Simulation summary

Crystal	Symmetry	Functional	Result
ScAu6Zn8	R-3, #148	DFT-r2SCAN	states at Fermi level with spin-orbit coupling 0.30 per eV per atom
Nb6VW2	C2/m, #12	DFT-r2SCAN	states at Fermi level with spin-orbit coupling 1.09 per eV per atom; cohesive energy with spin-orbit coupling 6.42 eV/atom
GdRu4Sn6	I-42m, #121	DFT-r2SCAN	states at Fermi level with spin-orbit coupling 0.59 per eV per atom
Hf2Se3	Cc	DFT-r2SCAN	states at Fermi level with spin-orbit coupling 0.44 per eV per atom
NiRhIr2	Pmm2, #25	DFT-r2SCAN	states at Fermi level with spin-orbit coupling 1.01 per eV per atom; cohesive energy with spin-orbit coupling 5.66 eV/atom
Ni2Pt	Pm, #6	DFT-r2SCAN	states at Fermi level with spin-orbit coupling 1.13 per eV per atom; cohesive energy with spin-orbit coupling 4.83 eV/atom
PuNi2GeH	Cmcm, #63	DFT-r2SCAN	states at Fermi level with spin-orbit coupling 0.71 per eV per atom
Ca6RhSb2	P-62m, #189	r²SCAN+rVV10	states at Fermi level with spin-orbit coupling 0.31 per eV per atom
ZrIr3	P63/mmc, #194	DFT-r2SCAN	states at Fermi level with spin-orbit coupling 0.69 per eV per atom; cohesive energy with spin-orbit coupling 6.92 eV/atom
HfMoGa2	Pnma, #62	DFT-r2SCAN	states at Fermi level with spin-orbit coupling 0.39 per eV per atom
FeCoPt2	I4/mmm, #139	DFT-r2SCAN	states at Fermi level with spin-orbit coupling 0.43 per eV per atom; cohesive energy with spin-orbit coupling 5.16 eV/atom
SrPd2Sb2	P21/m, #11	DFT-r2SCAN	states at Fermi level with spin-orbit coupling 0.41 per eV per atom
ZrBi3	Cmcm	r²SCAN+rVV10	states at Fermi level with spin-orbit coupling 0.58 per eV per atom
Pd12Cu5Au	C2/m, #12	DFT-r2SCAN	states at Fermi level with spin-orbit coupling 1.07 per eV per atom
PdPt2Bi2	R-3m, #166	DFT-r2SCAN	states at Fermi level with spin-orbit coupling 0.43 per eV per atom
V4C2SbAs	P-6m2, #187	DFT-r2SCAN	states at Fermi level with spin-orbit coupling 0.40 per eV per atom
Y3HfBi5	P63/mcm	r²SCAN+rVV10	states at Fermi level with spin-orbit coupling 0.35 per eV per atom
Hf3CuGa3	C2/m, #12	DFT-r2SCAN	states at Fermi level with spin-orbit coupling 0.62 per eV per atom
ScPtZnIn	F-43m, #216	DFT-r2SCAN	states at Fermi level with spin-orbit coupling 0.43 per eV per atom
Sr2Rh3AgSb4	P-4m2, #115	DFT-r2SCAN	states at Fermi level with spin-orbit coupling 0.50 per eV per atom
Cs2HgF	C2/m	r²SCAN+rVV10	states at Fermi level with spin-orbit coupling 0.46 per eV per atom
LaGaBi2	P21/m, #11	r²SCAN+rVV10	states at Fermi level with spin-orbit coupling 0.47 per eV per atom
SrIrCuZn	R3m	DFT-r2SCAN	states at Fermi level with spin-orbit coupling 0.43 per eV per atom
Ba6AuIn2N	P21/c	DFT-r2SCAN	states at Fermi level with spin-orbit coupling 0.43 per eV per atom